{"compound": "Hf2V3Co", "space_group": "R-3m", "method": "PBEsol", "second-order elastic constant C33 [GPa]": 254.2, "second-order elastic constant C44 [GPa]": 75.13, "isotropic Poisson ratio (VRH)": 0.341, "longitudinal sound velocity vl (polycrystalline) [km s⁻¹]": 5.005, "transverse sound velocity vt of the polycrystalline aggregate [km s⁻¹]": 2.457, "Debye temperature from elastic constants [K]": 332.5}
{"compound": "LaTa2Ru3", "space_group": "#123", "method": "PBEsol", "second-order elastic constant C33 [GPa]": 313.1, "second-order elastic constant C44 [GPa]": 46.20, "unscreened plasma energy averaged over polarisation directions [eV]": 4.463, "bare in-plane plasma frequency ωp,ab [eV]": 4.685, "Drude plasma energy ħω_p along the c axis [eV]": 3.983, "orientationally averaged ρλ figure of merit [10⁻¹⁶ Ω m²]": 11.96}
{"compound": "ZrSnSe2Te2", "space_group": "#156", "method": "rVV10", "second-order elastic constant C33 [GPa]": 35.11, "second-order elastic constant C44 [GPa]": 5.77, "isotropic Poisson ratio (VRH)": 0.328}
{"compound": "V2CSn MAX phase", "space_group": "P63/mmc", "method": "HSE06", "second-order elastic constant C33 [GPa]": 277.4, "second-order elastic constant C44 [GPa]": 91.33, "isotropic Poisson ratio (VRH)": 0.273, "longitudinal sound velocity vl (polycrystalline) [km s⁻¹]": 5.976, "transverse sound velocity vt of the polycrystalline aggregate [km s⁻¹]": 3.341, "Debye temperature from elastic constants [K]": 467.5}
{"compound": "Al2AsSb", "space_group": "#122", "method": "LDA", "second-order elastic constant C33 [GPa]": 98.32, "second-order elastic constant C44 [GPa]": 47.47, "isotropic Poisson ratio (VRH)": 0.260, "HV (empirical estimate) [GPa]": 5.581, "longitudinal sound velocity vl (polycrystalline) [km s⁻¹]": 5.249, "transverse sound velocity vt of the polycrystalline aggregate [km s⁻¹]": 2.991}
{"compound": "NaInSnO4", "space_group": "I-4", "method": "PBEsol", "second-order elastic constant C33 [GPa]": 40.72, "second-order elastic constant C44 [GPa]": 21.75, "isotropic Poisson ratio (VRH)": 0.350, "longitudinal sound velocity vl (polycrystalline) [km s⁻¹]": 3.583, "transverse sound velocity vt of the polycrystalline aggregate [km s⁻¹]": 1.719, "Debye temperature from elastic constants [K]": 219.1}
{"compound": "In3GaAl2Sb6", "space_group": "#115", "method": "PBEsol", "second-order elastic constant C33 [GPa]": 69.47, "second-order elastic constant C44 [GPa]": 31.46, "isotropic Poisson ratio (VRH)": 0.280, "HV (empirical estimate) [GPa]": 3.721, "longitudinal sound velocity vl (polycrystalline) [km s⁻¹]": 3.921, "transverse sound velocity vt of the polycrystalline aggregate [km s⁻¹]": 2.168}
{"compound": "ScVB4", "space_group": "#191", "method": "PBEsol", "second-order elastic constant C33 [GPa]": 442.9, "second-order elastic constant C44 [GPa]": 248.3, "unscreened plasma energy averaged over polarisation directions [eV]": 3.833, "bare in-plane plasma frequency ωp,ab [eV]": 4.247, "Drude plasma energy ħω_p along the c axis [eV]": 2.827, "orientationally averaged ρλ figure of merit [10⁻¹⁶ Ω m²]": 16.84}
{"compound": "W3Rh2Pt", "space_group": "#123", "method": "PBEsol", "second-order elastic constant C33 [GPa]": 542.1, "second-order elastic constant C44 [GPa]": 210.5, "unscreened plasma energy averaged over polarisation directions [eV]": 5.808, "bare in-plane plasma frequency ωp,ab [eV]": 6.358, "orientationally averaged ρλ figure of merit [10⁻¹⁶ Ω m²]": 11.06, "ρλ figure of merit for basal-plane transport [10⁻¹⁶ Ω m²]": 9.296}
{"compound": "Cs2TaOF5", "space_group": "#107", "method": "PBEsol", "second-order elastic constant C33 [GPa]": 19.67, "second-order elastic constant C44 [GPa]": 4.85, "isotropic Poisson ratio (VRH)": 0.341, "longitudinal sound velocity vl (polycrystalline) [km s⁻¹]": 2.065, "transverse sound velocity vt of the polycrystalline aggregate [km s⁻¹]": 1.014, "Debye temperature from elastic constants [K]": 121.9}
{"compound": "BaInAl", "space_group": "I4/mmm", "method": "vdW-DF3-opt2", "second-order elastic constant C33 [GPa]": 55.22, "second-order elastic constant C44 [GPa]": 15.46, "isotropic Poisson ratio (VRH)": 0.234, "longitudinal sound velocity vl (polycrystalline) [km s⁻¹]": 3.262, "transverse sound velocity vt of the polycrystalline aggregate [km s⁻¹]": 1.922, "Debye temperature from elastic constants [K]": 201.8}
{"compound": "BaSeSO6", "space_group": "#146", "method": "r²SCAN+D3(BJ)", "second-order elastic constant C33 [GPa]": 10.51, "second-order elastic constant C44 [GPa]": 2.28, "maximum phonon frequency at Γ (simulation cell) [cm-1]": 1217, "ΔE_mix vs. R3 BaS2O6 and R3 BaSe2O6 [meV atom⁻¹]": 0.677, "isotropic Poisson ratio (VRH)": 0.296, "longitudinal sound velocity vl (polycrystalline) [km s⁻¹]": 2.031}
{"compound": "Cd2LaS3", "space_group": "#164", "method": "PBEsol", "second-order elastic constant C33 [GPa]": 115.7, "second-order elastic constant C44 [GPa]": 30.61, "isotropic Poisson ratio (VRH)": 0.318, "longitudinal sound velocity vl (polycrystalline) [km s⁻¹]": 4.159, "transverse sound velocity vt of the polycrystalline aggregate [km s⁻¹]": 2.147, "Debye temperature from elastic constants [K]": 257.0}
{"compound": "MgTl2Se4", "space_group": "P-42m", "method": "PBEsol", "second-order elastic constant C33 [GPa]": 33.42, "second-order elastic constant C44 [GPa]": 19.70, "isotropic Poisson ratio (VRH)": 0.290, "longitudinal sound velocity vl (polycrystalline) [km s⁻¹]": 2.764, "transverse sound velocity vt of the polycrystalline aggregate [km s⁻¹]": 1.502, "Debye temperature from elastic constants [K]": 163.1}
{"compound": "Li4Rh4PbSi3", "space_group": "#107", "method": "PBEsol", "second-order elastic constant C33 [GPa]": 78.82, "second-order elastic constant C44 [GPa]": 7.18, "isotropic Poisson ratio (VRH)": 0.323}
{"compound": "Ag4TeSe5", "space_group": "I4/m", "method": "PBEsol", "second-order elastic constant C33 [GPa]": 157.2, "second-order elastic constant C44 [GPa]": 15.49, "isotropic Poisson ratio (VRH)": 0.359, "longitudinal sound velocity vl (polycrystalline) [km s⁻¹]": 3.873, "transverse sound velocity vt of the polycrystalline aggregate [km s⁻¹]": 1.818, "Debye temperature from elastic constants [K]": 221.3}
{"compound": "TaRu7", "space_group": "#187", "method": "PBEsol", "second-order elastic constant C33 [GPa]": 626.8, "second-order elastic constant C44 [GPa]": 91.18, "isotropic Poisson ratio (VRH)": 0.310, "longitudinal sound velocity vl (polycrystalline) [km s⁻¹]": 6.138, "transverse sound velocity vt of the polycrystalline aggregate [km s⁻¹]": 3.221, "Debye temperature from elastic constants [K]": 446.6}
{"compound": "Ta4InC2P", "space_group": "#187", "method": "PBEsol", "second-order elastic constant C33 [GPa]": 334.7, "second-order elastic constant C44 [GPa]": 151.3, "isotropic Poisson ratio (VRH)": 0.259, "longitudinal sound velocity vl (polycrystalline) [km s⁻¹]": 5.330, "transverse sound velocity vt of the polycrystalline aggregate [km s⁻¹]": 3.041, "Debye temperature from elastic constants [K]": 414.5}
{"compound": "BaZn2GeAl", "space_group": "#107", "method": "PBEsol", "second-order elastic constant C33 [GPa]": 94.31, "second-order elastic constant C44 [GPa]": 51.43, "unscreened plasma energy averaged over polarisation directions [eV]": 4.404, "bare in-plane plasma frequency ωp,ab [eV]": 4.662, "Drude plasma energy ħω_p along the c axis [eV]": 3.837, "orientationally averaged ρλ figure of merit [10⁻¹⁶ Ω m²]": 18.20}
{"compound": "MgMo2Au3", "space_group": "#123", "method": "PBEsol", "second-order elastic constant C33 [GPa]": 239.6, "second-order elastic constant C44 [GPa]": 94.02, "unscreened plasma energy averaged over polarisation directions [eV]": 5.845, "bare in-plane plasma frequency ωp,ab [eV]": 6.776, "Drude plasma energy ħω_p along the c axis [eV]": 3.261, "orientationally averaged ρλ figure of merit [10⁻¹⁶ Ω m²]": 9.087}
{"compound": "K2InBiBr6", "space_group": "#146", "method": "PBEsol", "second-order elastic constant C33 [GPa]": 16.92, "second-order elastic constant C44 [GPa]": 7.59, "isotropic Poisson ratio (VRH)": 0.366, "longitudinal sound velocity vl (polycrystalline) [km s⁻¹]": 2.393, "transverse sound velocity vt of the polycrystalline aggregate [km s⁻¹]": 1.100, "Debye temperature from elastic constants [K]": 110.1}
{"compound": "Cs2KRbS2", "space_group": "#115", "method": "HSE03+SOC", "second-order elastic constant C33 [GPa]": 28.66, "second-order elastic constant C44 [GPa]": 3.90, "isotropic Poisson ratio (VRH)": 0.340, "longitudinal sound velocity vl (polycrystalline) [km s⁻¹]": 2.784, "transverse sound velocity vt of the polycrystalline aggregate [km s⁻¹]": 1.371, "Debye temperature from elastic constants [K]": 132.4}
{"compound": "Ta4CoSi", "space_group": "#97", "method": "PBEsol", "second-order elastic constant C33 [GPa]": 369.4, "second-order elastic constant C44 [GPa]": 108.4, "unscreened plasma energy averaged over polarisation directions [eV]": 3.073, "bare in-plane plasma frequency ωp,ab [eV]": 3.104, "Drude plasma energy ħω_p along the c axis [eV]": 3.009, "orientationally averaged ρλ figure of merit [10⁻¹⁶ Ω m²]": 13.45}
{"compound": "IrAgCu6", "space_group": "#123", "method": "PBEsol", "second-order elastic constant C33 [GPa]": 218.3, "second-order elastic constant C44 [GPa]": 92.37, "isotropic Poisson ratio (VRH)": 0.354, "longitudinal sound velocity vl (polycrystalline) [km s⁻¹]": 4.741, "transverse sound velocity vt of the polycrystalline aggregate [km s⁻¹]": 2.254, "Debye temperature from elastic constants [K]": 326.1}
{"compound": "Zr3TiIn2C2", "space_group": "#156", "method": "PBEsol", "second-order elastic constant C33 [GPa]": 237.0, "second-order elastic constant C44 [GPa]": 81.95, "isotropic Poisson ratio (VRH)": 0.214, "longitudinal sound velocity vl (polycrystalline) [km s⁻¹]": 6.009, "transverse sound velocity vt of the polycrystalline aggregate [km s⁻¹]": 3.625, "Debye temperature from elastic constants [K]": 462.9}
{"compound": "KRbCa2AsSb", "space_group": "#99", "method": "LDA", "second-order elastic constant C33 [GPa]": 38.16, "second-order elastic constant C44 [GPa]": 5.00, "isotropic Poisson ratio (VRH)": 0.312, "longitudinal sound velocity vl (polycrystalline) [km s⁻¹]": 3.365, "transverse sound velocity vt of the polycrystalline aggregate [km s⁻¹]": 1.757, "Debye temperature from elastic constants [K]": 179.5}
{"compound": "BaLaZn2Sn2", "space_group": "P-3m1", "method": "PBEsol", "second-order elastic constant C33 [GPa]": 60.94, "second-order elastic constant C44 [GPa]": 32.00, "unscreened plasma energy averaged over polarisation directions [eV]": 2.324, "bare in-plane plasma frequency ωp,ab [eV]": 2.793, "orientationally averaged ρλ figure of merit [10⁻¹⁶ Ω m²]": 30.73, "ρλ figure of merit for basal-plane transport [10⁻¹⁶ Ω m²]": 21.24}
{"compound": "CaLa2ZrO6", "space_group": "#146", "method": "PBEsol", "second-order elastic constant C33 [GPa]": 124.1, "second-order elastic constant C44 [GPa]": 53.88, "isotropic Poisson ratio (VRH)": 0.288, "longitudinal sound velocity vl (polycrystalline) [km s⁻¹]": 5.716, "transverse sound velocity vt of the polycrystalline aggregate [km s⁻¹]": 3.117, "Debye temperature from elastic constants [K]": 422.2}
{"compound": "FePtNi2N", "space_group": "P4/mmm", "method": "PBEsol", "remark": "not the ground state", "second-order elastic constant C33 [GPa]": 387.8, "second-order elastic constant C44 [GPa]": 81.69, "maximum phonon frequency at Γ (simulation cell) [cm-1]": 645.0, "largest local spin magnetic moment μ_spin [μ_B]": 2.477, "isotropic Poisson ratio (VRH)": 0.347, "longitudinal sound velocity vl (polycrystalline) [km s⁻¹]": 5.544}
{"compound": "Sc2Cu2C", "space_group": "#166", "method": "PBEsol", "second-order elastic constant C33 [GPa]": 141.7, "second-order elastic constant C44 [GPa]": 48.99, "unscreened plasma energy averaged over polarisation directions [eV]": 3.723, "bare in-plane plasma frequency ωp,ab [eV]": 4.026, "Drude plasma energy ħω_p along the c axis [eV]": 3.026, "orientationally averaged ρλ figure of merit [10⁻¹⁶ Ω m²]": 16.69}
{"compound": "TaNb2Al", "space_group": "P4/mmm", "method": "HSE06", "second-order elastic constant C33 [GPa]": 276.2, "second-order elastic constant C44 [GPa]": 67.73, "isotropic Poisson ratio (VRH)": 0.326, "longitudinal sound velocity vl (polycrystalline) [km s⁻¹]": 5.353, "transverse sound velocity vt of the polycrystalline aggregate [km s⁻¹]": 2.720, "Debye temperature from elastic constants [K]": 351.0}
{"compound": "Sr2PtZn3", "space_group": "#166", "method": "PBEsol", "second-order elastic constant C33 [GPa]": 95.56, "second-order elastic constant C44 [GPa]": 30.23, "unscreened plasma energy averaged over polarisation directions [eV]": 5.261, "bare in-plane plasma frequency ωp,ab [eV]": 5.355, "Drude plasma energy ħω_p along the c axis [eV]": 5.066, "orientationally averaged ρλ figure of merit [10⁻¹⁶ Ω m²]": 11.01}